Simulation summary

[DFT-r2SCAN] β-Ga2O3 (space group C2/m), S on O's site next to a vacancy of O, on the O site with 3 Ga neighbours at a mean 1.91 Å and the O site with 4 Ga neighbours at a mean 2.01 Å, net spin 1 μB at charge +3 and 0 μB at charge +2 (remark: one charge is never the lowest (negative U); the same atoms are lower as another defect; the pair isn't bound at some charges; one charge would lose its carrier to a band; the host also self-traps holes; such energies were too low in their lab check): Franck-Condon photoionization energy for hole release from charge +3 = 0.91 eV
[DFT-r2SCAN] hafnium zirconate (HfZrO4) (space group Pc), gold on the hafnium site (Au_Hf), spin magnetic moments of 0 and 1 μB in charge states +1 and 0, respectively (remark: the host also self-traps holes; such energies were too low in their lab check): Franck-Condon photoionization energy for hole release from charge +1 = 2.10 eV
[DD-r2SCAN] bixbyite In2O3 (space group Ia-3), interstitial N, net spin 1 μB at charge +4 and 0 μB at charge +3, in a metastable form at charge +3 (remark: the same atoms are lower as another defect; the host also self-traps holes; such values missed their lab check): Franck-Condon photoionization energy for hole release from charge +4 = 2.78 eV
[DD-r2SCAN] monoclinic HfO2 (space group P21/c), Sc on Hf's site next to a vacancy of O, on the O site with 4 Hf neighbours at a mean 2.20 Å, net spin 0 μB at charge -1 and 1 μB at charge -2 (remark: the pair isn't bound at some charges; such values missed their lab check): E_abs for electron photoemission to the conduction band from q = -2 (vertical) = 1.31 eV
[DD-r2SCAN] cubic yttrium sesquioxide, germanium on the yttrium site (Ge_Y), Y site, CN = 6 (O), d_avg = 2.28 Å, M = 1 μB (q = -2), 0 μB (q = -3) (remark: such values missed their lab check): E_abs for electron photoemission to the conduction band from q = -3 (vertical) = 1.65 eV
[DFT-r2SCAN] elemental silicon (Si), substitutional zinc dopant neighboring the chromium interstitial (Zn_Si–Cr_i), spin magnetic moments of 4 and 5 μB in charge states 0 and -1, respectively (remark: such energies were too low in their lab check): E_abs for electron photoemission to the conduction band from q = -1 (vertical) = 0.18 eV, vertical PL energy, valence band hole captured by the defect at q = -1 = 0.60 eV, Franck-Condon photoionization energy for hole release from charge 0 = 0.73 eV